Simulation summary

formula & symmetry & functional & result \\
\hline
Ta7Fe6 & R-3m & r²SCAN & maximum phonon frequency 338 1/cm; average phonon frequency 176 1/cm; T$_D$ derived from the average phonon frequency 338 K; largest phonon band gap 0 1/cm; E$_{ZPE}$ 32.7 meV per atom; isochoric specific heat capacity (298 K) 0.189 J/g·K \\
ordered SnSe$_{0.5}$S$_{1.5}$ & Pm & r²SCAN+rVV10 and r²SCAN & α$_h$ 1.28; polaron binding energy for holes 44 meV; effective mass of the hole polaron 1.0 m_e; mean longitudinal optical phonon energy 34 meV \\
Li2B6O9F2 & Cc & r²SCAN & second-order elastic constant C$_{46}$ -0.5 GPa \\
BGSe (BaGa$_4$Se$_7$) & Pc & r²SCAN+rVV10 and r²SCAN & second-order elastic constant C$_{11}$ 75.0 GPa; second-order elastic constant C$_{12}$ 23.8 GPa; second-order elastic constant C$_{13}$ 19.3 GPa; second-order elastic constant C$_{22}$ 67.9 GPa; second-order elastic constant C$_{23}$ 18.3 GPa; second-order elastic constant C$_{33}$ 57.5 GPa \\